Simulation summary

Compound & Space group & System & Method & Remark & Result \\
\hline
VSi2 & P6222 & free-standing 0.97 nm diameter [2-1-10] nanowire, 27 atoms per repeat, as V9Si18, 300 K, current along the wire & r2SCAN & not checked against measurements; partly reconstructed from the ideal cut; magnetic here, unlike the bulk, perhaps spuriously & ballistic conductance at E − E$_F$ = -0.2 eV 3.16 G₀; ballistic conductance at E − E$_F$ = -0.1 eV 2.09 G₀; ballistic conductance at E − E$_F$ = +0.1 eV 3.23 G₀; ballistic conductance at E − E$_F$ = +0.2 eV 3.43 G₀ \\
Mo$_3$Si (trimolybdenum silicide) & Pm-3n & freestanding NW (wire axis ∥ [110], D = 0.87 nm), wire stoichiometry Mo$_{21}$Si$_7$, 28 atoms in the 1D unit cell, temperature 300 K, axial current flow & r2SCAN & not checked against measurements & ballistic conductance 2.61 G₀; area-specific ballistic conductance G$_{bal}$/A 0.341 ×10¹⁵ S/m²; Sharvin conductance per unit area relative to the bulk value 0.437; σ/σ$_{bulk}$ in the constant relaxation time approximation with τ = τ$_{bulk}$ 0.214 \\
Ta$_2$Si (ditantalum silicide) & I4/mcm & freestanding NW (wire axis ∥ [100], D = 0.45 nm), wire stoichiometry Ta$_4$Si$_2$, 6 atoms in the 1D unit cell, temperature 300 K, axial current flow & RPBE on rescaled r2SCAN geometries & not checked against measurements & ballistic conductance at E − E$_F$ = -0.2 eV 2.00 G₀; ballistic conductance at E − E$_F$ = -0.1 eV 2.02 G₀; ballistic conductance at E − E$_F$ = +0.1 eV 2.11 G₀; ballistic conductance at E − E$_F$ = +0.2 eV 3.34 G₀ \\
PtAl$_2$ (platinum dialuminide) & Fm-3m & freestanding NW (wire axis ∥ [110], D = 0.76 nm), wire stoichiometry Al$_7$Pt$_4$, 11 atoms in the 1D unit cell, temperature 300 K, axial current flow & PBEsol on rescaled r2SCAN geometries & not checked against measurements; very sensitive to the Fermi level; run without spin, though it may be magnetic & ballistic conductance at E − E$_F$ = -0.2 eV 1.94 G₀; ballistic conductance at E − E$_F$ = -0.1 eV 1.57 G₀; ballistic conductance at E − E$_F$ = +0.1 eV 4.24 G₀; ballistic conductance at E − E$_F$ = +0.2 eV 3.49 G₀ \\
TaC (tantalum monocarbide) & Fm-3m & freestanding NW (wire axis ∥ [100], D = 1.01 nm), wire stoichiometry Ta$_{16}$C$_{16}$, 32 atoms in the 1D unit cell, temperature 300 K, axial current flow & r2SCAN & not checked against measurements & ballistic conductance 9.93 G₀; area-specific ballistic conductance G$_{bal}$/A 0.964 ×10¹⁵ S/m²; Sharvin conductance per unit area relative to the bulk value 1.02; σ/σ$_{bulk}$ in the constant relaxation time approximation with τ = τ$_{bulk}$ 0.706 \\
HfN (hafnium mononitride) & Fm-3m & freestanding NW (wire axis ∥ [100], D = 0.76 nm), wire stoichiometry Hf$_9$N$_9$, 18 atoms in the 1D unit cell, temperature 300 K, axial current flow & PBEsol on rescaled r2SCAN geometries & not checked against measurements & ballistic conductance at E − E$_F$ = -0.2 eV 5.10 G₀; ballistic conductance at E − E$_F$ = -0.1 eV 5.85 G₀; ballistic conductance at E − E$_F$ = +0.1 eV 8.31 G₀; ballistic conductance at E − E$_F$ = +0.2 eV 9.60 G₀ \\
Ta (tantalum metal) & Im-3m & freestanding NW (wire axis ∥ [110], D = 1.54 nm), longitudinal transport at 300 K, 48 atoms per period & PBEsol on rescaled r2SCAN geometries & not checked against measurements; functionals differ widely on its moments & ballistic conductance at E − E$_F$ = -0.2 eV 12.2 G₀; ballistic conductance at E − E$_F$ = -0.1 eV 11.7 G₀; ballistic conductance at E − E$_F$ = +0.1 eV 12.3 G₀; ballistic conductance at E − E$_F$ = +0.2 eV 11.3 G₀ \\
Ni$_2$Si (dinickel silicide) & Pnma & freestanding NW (wire axis ∥ [001], D = 0.76 nm), wire stoichiometry Ni$_{20}$Si$_{10}$, 30 atoms in the 1D unit cell, temperature 300 K, axial current flow & r2SCAN & not checked against measurements; magnetic here, unlike the bulk, perhaps spuriously & ballistic conductance at E − E$_F$ = -0.2 eV 3.24 G₀; ballistic conductance at E − E$_F$ = -0.1 eV 2.68 G₀; ballistic conductance at E − E$_F$ = +0.1 eV 2.61 G₀; ballistic conductance at E − E$_F$ = +0.2 eV 3.57 G₀ \\
Au (gold) & Fm-3m & freestanding NW (wire axis ∥ [110], D = 2.3 nm), longitudinal transport at 300 K, 69 atoms per period & RPBE on rescaled r2SCAN geometries & not checked against measurements & ballistic conductance at E − E$_F$ = -0.2 eV 44.0 G₀; ballistic conductance at E − E$_F$ = -0.1 eV 46.0 G₀; ballistic conductance at E − E$_F$ = +0.1 eV 47.8 G₀; ballistic conductance at E − E$_F$ = +0.2 eV 47.7 G₀ \\
HfAl$_3$ & I4/mmm & freestanding NW (wire axis ∥ [110], D = 0.79 nm), D0_22, 16-atom repeat unit (Al$_{12}$Hf$_4$), T = 300 K, axial transport & RPBE on rescaled r2SCAN geometries & not checked against measurements; very sensitive to the Fermi level; run without spin, though it may be magnetic & ballistic conductance at E − E$_F$ = -0.2 eV 4.30 G₀; ballistic conductance at E − E$_F$ = -0.1 eV 3.37 G₀; ballistic conductance at E − E$_F$ = +0.1 eV 1.57 G₀; ballistic conductance at E − E$_F$ = +0.2 eV 2.38 G₀ \\
Ta2N & P-3m1 & free-standing 0.44 nm diameter [10-10] nanowire, 6 atoms per repeat, as Ta4N2, 300 K, current along the wire & PBEsol + non-self-consistent spin-orbit coupling on rescaled r2SCAN geometries & not checked against measurements; functionals differ widely on its moments & ballistic conductance 4.48 G₀; area-specific ballistic conductance G$_{bal}$/A 2.33 ×10¹⁵ S/m²; Sharvin conductance per unit area relative to the bulk value 3.53; σ/σ$_{bulk}$ in the constant relaxation time approximation with τ = τ$_{bulk}$ 2.95 \\
Nb$_3$Al (triniobium aluminide) & Pm-3n & freestanding NW (wire axis ∥ [111], D = 0.77 nm), wire stoichiometry Al$_6$Nb$_{18}$, 24 atoms in the 1D unit cell, temperature 300 K, axial current flow & PBEsol + non-self-consistent spin-orbit coupling on rescaled r2SCAN geometries & not checked against measurements; functionals differ widely on its moments; very sensitive to the Fermi level & ballistic conductance at E − E$_F$ = -0.2 eV 4.92 G₀; ballistic conductance at E − E$_F$ = -0.1 eV 5.66 G₀; ballistic conductance at E − E$_F$ = +0.1 eV 2.30 G₀; ballistic conductance at E − E$_F$ = +0.2 eV 1.65 G₀ \\
TiSi$_2$ (titanium disilicide) & Fddd & freestanding NW (wire axis ∥ [001], D = 0.43 nm), a shortest and c longest, Ti$_3$Si$_6$ per period, 9 atoms in total, 300 K, current parallel to the wire & RPBE on rescaled r2SCAN geometries & not checked against measurements; partly reconstructed from the ideal cut; gapped, so only thermal carriers conduct and the value is very unsure & ballistic conductance 0.322 G₀; area-specific ballistic conductance G$_{bal}$/A 0.165 ×10¹⁵ S/m²; Sharvin conductance per unit area relative to the bulk value 0.313; σ/σ$_{bulk}$ in the constant relaxation time approximation with τ = τ$_{bulk}$ 0.0867; relative contribution of the majority spin channel to the total ballistic conductance 67 % \\
Al$_3$Cu$_2$ & P-3m1 & freestanding NW (wire axis ∥ [2-1-10], D = 0.56 nm), wire stoichiometry Al$_4$Cu$_3$, 7 atoms in the 1D unit cell, temperature 300 K, axial current flow & PBEsol on rescaled r2SCAN geometries & not checked against measurements & ballistic conductance at E − E$_F$ = -0.2 eV 2.07 G₀; ballistic conductance at E − E$_F$ = -0.1 eV 2.29 G₀; ballistic conductance at E − E$_F$ = +0.1 eV 1.46 G₀; ballistic conductance at E − E$_F$ = +0.2 eV 2.41 G₀ \\
ZrN (zirconium mononitride) & Fm-3m & freestanding NW (wire axis ∥ [100], D = 1.03 nm), wire stoichiometry Zr$_{16}$N$_{16}$, 32 atoms in the 1D unit cell, temperature 300 K, axial current flow & r2SCAN & not checked against measurements & ballistic conductance at E − E$_F$ = -0.2 eV 8.93 G₀; ballistic conductance at E − E$_F$ = -0.1 eV 9.02 G₀; ballistic conductance at E − E$_F$ = +0.1 eV 10.2 G₀; ballistic conductance at E − E$_F$ = +0.2 eV 11.8 G₀ \\
TaSi$_2$ (tantalum disilicide) & P6$_2$22 & freestanding NW (wire axis ∥ [0001], D = 0.47 nm), wire stoichiometry Ta$_3$Si$_5$, 8 atoms in the 1D unit cell, temperature 300 K, axial current flow & PBEsol on rescaled r2SCAN geometries & not checked against measurements & ballistic conductance at E − E$_F$ = -0.2 eV 2.97 G₀; ballistic conductance at E − E$_F$ = -0.1 eV 2.94 G₀; ballistic conductance at E − E$_F$ = +0.1 eV 1.05 G₀; ballistic conductance at E − E$_F$ = +0.2 eV 0.979 G₀ \\